DFT results

Task: estimate the r2SCAN+rVV10 on rescaled rev-vdW-DF2 geometries result for Mg substituting for one Zr atom at a depth of 1.1 Å in Si-terminated ZrSi2(021) (cell axes ordered c < a < b) (remark: the same calculation in rev-vdW-DF2 missed its lab check on pure metals).
Answer: energy to replace one zirconium atom with magnesium using the elemental solids as reservoirs 2.34 eV and impurity segregation energy, E(this site) − E(same site type 4.6 Å deep) -0.88 eV

Task: estimate the TASK result for a single aluminum vacancy near the interface of fully strained Al0.5Ga0.5N on (0001)-oriented GaN (Al0.5Ga0.5N side of interface 2, which is the N-polar (000-1) face of GaN, 1.0 Å in, 4 N nearest neighbours) (remark: one site in one model; the defect moves or rebonds away from this site; a broken-symmetry spin state; the same calculation in HSE06 missed its lab check).
Answer: effective correlation energy U_eff at charge state +1 0.26 eV

Task: estimate the r2SCAN ΔSCF on r2SCAN+rVV10 geometries result for an O atom (bonded to C, and to 2 Ga of the surface) of intact adsorbed acetic acid on bare β-Ga2O3(010) (coverage 0.73 per nm²) (remark: not checked against measurements; the surface is metastable, as it has a lower form; at best metastable, as a reacted form is lower; a bond of the surface opens).
Answer: ΔBE(O 1s) vs. O bonded to C in AcOH(g) -0.87 eV, ΔBE_initial(O 1s) vs. O bonded to C in AcOH(g) 1.44 eV and final-state contribution to the O 1s core-level shift relative to O bonded to C in gas-phase AcOH -2.31 eV

Q: What does PBE0-D3(BJ)//ωB97X-D3(BJ) give for the gas-phase dissociative electron attachment e⁻ + CrCpF → CrCp + F⁻ (remark: not checked against measurements)?
A: The thermochemical threshold E_th(0 K) is 2.35 eV.

Task: estimate the r2SCAN meta-GGA result for an O atom (bonded to 1 In, 1 Ga and 2 Zn; 3.96 Å from the defect) at an O vacancy holding two H (charge +2; as one H on metal and a hydroxyl; the missing O was bonded to 3 In and 1 Zn; nearest metals In at 2.0 Å, Zn at 2.3 Å, In at 2.4 Å, In at 2.8 Å and Zn at 2.8 Å) in In-Ga-Zn oxide (amorphous, 2:1:3 metal atomic ratio) (remark: such values missed their lab check; a learned potential made the glass).
Answer: oxygen-17 quadrupolar coupling C_Q 1.05 MHz and asymmetry parameter of the nuclear quadrupole interaction 0.85

Q: What does transition-state theory with Eckart tunneling on ωB97M-V//ωB97X-D3(BJ) give for the gas-phase formation of CuH and GeH3Cl from CuCl and GeH4 via ligand exchange (remark: not checked against measurements)?
A: The common logarithm of the limiting high-pressure reaction probability per collision at 100 °C is -7.4, the common logarithm of the limiting high-pressure reaction probability per collision at 200 °C is -6.0, the common logarithm of the limiting high-pressure reaction probability per collision at 300 °C is -5.3 and the common logarithm of the limiting high-pressure reaction probability per collision at 400 °C is -4.9.

Q: What does DFT (PBEsol) give for randomly placed Ti atoms on Ir sites in Ir in Fm-3m (12.0 per 100 lattice sites)?
A: The DOS at E_F is 0.83 states/(eV atom).

Q: What does PBE0-D3(BJ)/SMD//B3LYP-D4 give for aqueous acidic Si–N hydrolysis in a silicon nitride cluster model (ring SiF2NH(SiH2NH), site SiF2-NH, acid H3O⁺) (microsolvated by 3 additional H2O, c(etchant) = 1 mol/L, direct path without an adduct) (remark: this method missed its lab check; the change with temperature is unreliable; rough, as its top isn't a saddle; ωB97M-V's Si-N barriers are far below those from measured etch rates)?
A: The log10 of the reaction rate per bond in 1/s from the Eyring equation at 80 °C with 1 M etchant is 5.5 and the log10 of the reaction rate per bond in 1/s from the Eyring equation at 160 °C with 1 M etchant is 5.4.

Task: estimate the r2SCAN meta-GGA result for a Ga atom (bonded to 4 O; 3.37 Å from the defect) at an O vacancy holding one H (charge -1; as H on metal; the missing O was bonded to 1 In and 3 Ga; nearest metals Ga at 1.7 Å, Ga at 1.9 Å, Ga at 2.2 Å, In at 2.5 Å and Ga at 3.4 Å) in amorphous In-Ga oxide (In:Ga = 1:2) (remark: such values missed their lab check; a learned potential made the glass; it may ionize in a larger cell; metals trap two of the electrons, and in HSE06 such forms are almost never as stable as charge +1).
Answer: gallium-71 quadrupolar coupling C_Q -16.0 MHz and asymmetry parameter of the nuclear quadrupole interaction 0.69

Q: What does HSE06 hybrid DFT give for interstitial N near the interface of amorphous Al2O3 on amorphous InGa3Zn2O8 (0.7 Å into the amorphous InGa3Zn2O8 from interface 2, bonded to 1 In + 2 O at charge +3, bonded to 1 Ga + 1 O + 2 Zn at charge -1) (remark: one site in one model)?
A: The total spin magnetization in charge state +1 is 2 μB, the nearest-neighbour distance of the N atom (N–O), q = +1 is 1.227 Å, the IAO charge on the nitrogen atom (q = +1) is -0.15 e and the largest atomic Hirshfeld spin population, on N, charge state +1 is 0.97 μB.

Q: What does RPBE on r2SCAN geometries give for Rh migration by the interstitial mechanism in Ti in P63/mmc (remark: not checked against measurements; activation energies built on it missed their lab check)?
A: The 3D migration barrier is 0.23 eV.

Q: What does r2SCAN+rVV10 give for the W/o-HfO2/W stack in short circuit ((001)-oriented Pca2_1 film, (110)-oriented metal) (8 cation planes thick, bcc W strained to fit the film, abrupt single-domain model, polarization counted from cubic fluorite, with 1/2 O removed and 1/2 N added for each outermost cation at its top interface, polarized away from the top interface, at the interface that the polarization points away from) (remark: not checked against measurements)?
A: The surface density of contacts between the film's Hf and the electrode's W is 29.3 per nm², the minimum distance between Hf in the film and W in the electrode is 2.86 Å and the average Hf(film)–W(electrode) bond length is 3.50 Å.

Task: estimate the r2SCAN+rVV10//rev-vdW-DF2 result for the dissociation of AlH(CH3)2* into AlH(CH3)* and CH3* on the Al/Rh-terminated RhAl(110) surface precovered with 15.8 Rh atoms per nm² (periodic surface cell of 1.01 square nanometres) (remark: the same calculation in rev-vdW-DF2 missed its lab check on clean surfaces' barriers; a bond is so stretched that an adsorbate may be little more than its pieces; a pose with a barely broken bond is lower; an adsorbed state may be short-lived; it may split as it lands; the barrier may be far too high, as the top wasn't joined to the reactant; no saddle, as the path falls straight to the products).
Answer: barrier along the proposed path, relative to the adsorbed reactant 0.29 eV

Task: estimate the rev-vdW-DF2 result for the reaction Si2H6* + F* → SiH3SiH2* + HF* on Si-terminated IrSi(011) (axes b < a < c) precovered with 5.1 F per nm² (periodic surface cell of 1.57 square nanometres) (remark: not checked against measurements; an adsorbed state may be short-lived; it may split as it lands; the surface itself rearranges; the layer rearranges into a higher form than its reference, and a lower one may exist; a bond is so stretched that an adsorbate may be little more than its pieces).
Answer: reaction energy with each species adsorbed separately -1.41 eV

Q: What does r2SCAN meta-GGA give for one impact of a neutral 25 eV Kr atom on amorphous SiO2 with 4.1 Si-CH3 per nm² (incident along the normal, aimed at a point 0.1 Å from the highest Si atom, on a line that passes 1.28 Å from H 1.7 Å above the top and 1.40 Å from C 0.8 Å above the top, slab at 0 K, at the moment of the greatest force on the projectile) (remark: not checked against measurements; one trajectory, not a mean; a learned potential made the glass)?
A: The E_pot − E_pot(slab at rest, projectile at ∞) is 11.42 eV.

Q: What does r2SCAN meta-GGA give for Hf1 N1 in Fm-3m, no. 225 (under [111] uniaxial tensile stress)?
A: The ρv² of the slowest elastic wave at 15% elongation is 72.8 GPa and the ρv² of the slowest elastic wave at 17.5% elongation is 42.8 GPa.

Q: What does r2SCAN meta-GGA give for a Ga dangling bond back-bonded to three N atoms near the HfO2/GaN(0001) interface (0.7 Å into the GaN from interface 1, the Ga face, (0001), of GaN against HfO2, total charge 0, reaction: Ga• + NH3 → Ga-NH2 + H) (remark: one path at one site in one model; the released atom ends up bonded, not free; not checked against measurements)?
A: The transition-state energy relative to the isolated neutral dangling bond and gas-phase NH3 is 1.10 eV.

Task: estimate the r2SCAN+rVV10//rev-vdW-DF2 result for C adsorbed on the Al/Co-terminated (110) surface of CoAl with 3.3 preadsorbed I atoms per nm² (periodic surface cell of 0.91 square nanometres) (remark: the same calculation in rev-vdW-DF2 missed its lab check on clean surfaces; the slab's lower magnetic state isn't used).
Answer: energy of formation from CH4(g) and H2(g) 1.54 eV and adsorption energy relative to that on the clean surface (positive = destabilized) 0.04 eV

Q: What does PBEsol (partly with r2SCAN force constants) + T-matrix and Boltzmann transport give for Ni on Al's site in wurtzite AlN in P63mc (charge -1, 2 unpaired electrons, no free-carrier scattering, 1e20 defects/cm³, averaged over directions) (remark: the same calculation in r2SCAN missed its lab check on dopants that give free carriers; the defect's scattering is probably a little low; leaves out scattering by the defect's spin or reorientation; from a small supercell, whose images affect the defect strongly; sensitive to a small gap between the defect's levels)?
A: The κ_lat at room temperature with boundary scattering (L = 20 nm) is 27.2 W/(m·K), the κ_lat at room temperature with boundary scattering (L = 100 nm) is 53.2 W/(m·K) and the κ_lat at room temperature with boundary scattering (L = 1000 nm) is 80.7 W/(m·K).

Task: estimate the r2SCAN meta-GGA result for Al3 Ta1 in I4/mmm, no. 139 (D0₂₂, [100] uniaxial-stress tension (transverse and shear stresses zero)).
Answer: lateral strain normal to both the tensile axis and [010] at 1% elongation -0.1 %, lateral strain normal to both the tensile axis and [010] at 2.5% elongation -0.3 %, lateral strain normal to both the tensile axis and [010] at 5% elongation -0.5 %, lateral strain normal to both the tensile axis and [010] at 7.5% elongation -0.6 %, lateral strain normal to both the tensile axis and [010] at 10% elongation -0.6 % and lateral strain normal to both the tensile axis and [010] at 12.5% elongation -0.4 %

Q: What does r2SCAN meta-GGA give for an O atom (bonded to 4 Zn; 3.38 Å from the defect) at an O vacancy holding one H (charge -1; as H on metal; the missing O was bonded to 4 Zn; nearest metals Zn at 1.8 Å, Zn at 1.8 Å, Zn at 2.0 Å, Zn at 2.2 Å and Ga at 3.1 Å) in amorphous gallium zinc oxide with an atomic Ga:Zn ratio of 1:2 (remark: such values missed their lab check; a learned potential made the glass; it may ionize in a larger cell; metals trap two of the electrons, and in HSE06 such forms are almost never as stable as charge +1)?
A: The oxygen-17 quadrupolar coupling C_Q is -3.32 MHz and the asymmetry parameter of the nuclear quadrupole interaction is 0.51.

Q: What does r2SCAN meta-GGA give for V_O with added H near the a-HfO2/a-Al2O3 interface (0.9 Å deep in a-Al2O3, measured from interface 1) (remark: one site in one model; shallow levels aren't counted; the passivant doesn't stay bonded at the defect; a nearby site is lower; a lower state of another sort isn't counted; includes a wider rearrangement of the stack; its depth differs with its charge)?
A: The energetically favored charge state with the Fermi level at the top of the valence band of amorphous HfO2 is 3 e and the stable charge q with the Fermi energy at the amorphous HfO2 conduction-band edge is -1 e.

Task: estimate the HSE06 hybrid DFT result for N on O's site next to Sr on Zr's site in monoclinic ZrO2 in P21/c (charge +2, spin 1/2, on the O site with 3 Zr at a mean 2.09 Å, about C1 symmetry, nucleus: Zr with 6 O at 2.07 to 2.20 Å and 1 N at 2.41 Å, 2.41 Å from the atom with the most spin) (remark: the isotropic part lacks core polarization).
Answer: ⁹¹Zr anisotropic hyperfine coupling constant b (A∥ = a + 2b) 0.70 MHz

Q: What does HSE06 hybrid DFT give for Au_i in ferroelectric LiNbO3 in R3c, no. 161 (remark: the guest may have taken a host atom's site; this charge state isn't settled)?
A: The closest gold–oxygen distance, charge state +5 is 1.97 Å, the closest gold–oxygen distance, charge state +3 is 2.01 Å and the closest gold–oxygen distance, charge state +1 is 2.10 Å.